{"formula": "BaAg₂", "sg": "P6/mmm, no. 191", "xc": "SG4", "calculated band gap [eV]": 0.00}
{"formula": "VMoN₂", "sg": "Pmm2, no. 25", "xc": "MS-PBEl", "calculated band gap [eV]": 0.00}
{"formula": "Na2SrCdSb2", "sg": "P-4m2", "xc": "LDA (VWN)", "calculated band gap [eV]": 0.20}
{"formula": "GeSn₃TeSe₃", "sg": "Imma, no. 74", "case": "Imma-ordered, unlike-pair fraction 50%", "xc": "hybrid DFT (HSE06)", "calculated band gap [eV]": 0.00}